## Hf2Be17 in R-3m, Ti at the Hf position, sublattice concentration 1/4
GGA-PBEsol results
substitution energy: 0.39 eV

## K2BC3N3 in Fdd2, O at the N position (5-fold site), sublattice concentration 1/12
optB88-vdW results
remark: doubtful: it includes the strain energy of another functional's geometry
substitution energy: -0.65 eV